Simulation summary

NiCuAl (space group Imma) was studied in DFT-r2SCAN, where its longest center-to-vertex distance in the Ni coordination polyhedron equals 2.415 Å. Ti5CuNi2 (space group P42/mmc) was studied in DFT-PBEsol, where its bulk modulus B equals 147 GPa. Within TASK, Al2MoO6 (space group P-31m) is found to have a harmonic average of the effective mass of holes over crystal directions of 0.797 m₀. Within r2SCAN+D4, hexagonal HgO (biaxial ε∥ = +1.5%, (10-10) plane) is found to have a CBM effective mass of 1.60 m₀. Within EAM (force field), Fe2PtNi9 (space group Cmmm) (-1.5% uniaxial strain along [001]) is found to have an E_strained − E_unstrained of 0.808 meV per atom and a uniaxial stress (tension positive) of -1.487 GPa. Within DFT-HSE06, Mg2V2O7 (space group P-1, No. 2) is found to have a calculated smallest direct gap of 4.598 eV and a harmonic average of the effective mass of holes over crystal directions of 2.996 m₀. Within PET-OMat-S (machine-learned potential), CsAs4N3O6 (space group P6/mmm, No. 191) (shear strain of +3.6% between the [1-100] and [11-20] directions) is found to have an E_strained − E_unstrained of 2.486 meV per atom and a shear stress component of 1.153 GPa. Y4CdAuZn2 (space group Pmm2, No. 25) (biaxial ε∥ = +2.25%, (100) plane) was studied in DFT-PBEsol, where its calculated VBM–CBM gap equals 0.00 eV. FeGe2C6P6 (space group P-3, No. 147) (fixed FePb2C6P6 cell) was studied in r2SCAN0, where its calculated smallest direct gap equals 2.464 eV. Within DFT-HSE06, MnPtAg2 (space group P4/mmm) (at 2.5 GPa) is found to have a calculated VBM–CBM gap of 0.00 eV. SrPtSi3 (space group I4mm) was studied in DFT-PBEsol, where its lowest zone-centre optic mode frequency (negative when imaginary) equals 121.4 cm-1. Within DFT-r2SCAN, In2SnF6 (space group C2/m, No. 12) is found to have an average volume per atom of 18.4 Å³ per atom. Within TPSS, Fe7Ga (space group I4/mmm, No. 139) (fixed Fe7Sn cell) is found to have a DOS within ~0.2 eV of EF of 0.585 states/eV per atom, a spin polarization near the Fermi level of -31.25 % and a largest local magnetic moment (spin contribution) of 2.498 Bohr magnetons. Within LAK, TaAu5 (space group P4/mmm, No. 123) (-0.75% [100] uniaxial strain) is found to have a DOS within ~0.2 eV of EF of 0.412 states/eV per atom. Within DFT-r2SCAN, Sr2GePtO6 (space group Fm-3m, No. 225) is found to have an average volume per atom of 11.8 Å³ per atom. HfFeSb (space group P63mc) was studied in SevenNet-0 (machine-learned potential) (remark: without LO-TO splitting), where its highest phonon wavenumber at q = 0 (without LO–TO splitting) equals 205 cm-1. SrLiAs (space group P63/mmc, No. 194) was studied in PET-OMAD-S (machine-learned potential) (remark: without LO-TO splitting), where its highest phonon wavenumber at q = 0 (without LO–TO splitting) equals 388 cm-1. Within PET-OMAD-S (machine-learned potential), chalcopyrite AgGaSe2 (shear strain of +1.5% between the [110] and [001] directions) is found to have an E_strained − E_unstrained of 0.384 meV per atom and a shear stress component of 0.317 GPa. CdSbI (space group P21/m, No. 11) was studied in SevenNet-0+D3(BJ) (machine-learned potential) (remark: doubtful: the cell is unstable against strain in DFT), where its bulk modulus B equals 19 GPa. Within HISS, Si2C3 (space group Imma, No. 74) is found to have a calculated VBM–CBM gap of 0.00 eV. Within DFT-HSE06, RuTi4Al5 (space group P4/mmm, No. 123) is found to have a DOS within ~0.2 eV of EF of 0.527 states/eV per atom, a polycrystalline shear modulus in the Voigt-Reuss-Hill approximation of 80.29 GPa, a VRH Young's modulus of 199.8 GPa, a c11 of 238.1 GPa, a c12 of 71.89 GPa and a c13 of 100.8 GPa. TaSiC2 (space group R3m, No. 160) was studied in rev-vdW-DF2, where its E_form equals 0.36 eV atom⁻¹. MnFe3PtNi3 (space group Imm2) (+0.5% biaxial strain in the (001) plane) was studied in vdW-DF2, where its DOS within ~0.2 eV of EF equals 1.074 states/eV per atom, its spin polarization near the Fermi level equals -19.44 % and its largest local magnetic moment (spin contribution) equals 2.972 Bohr magnetons. Within DFT-PBEsol, RuRh4Si5 (space group Cmmm, No. 65) is found to have a calculated VBM–CBM gap of 0.00 eV.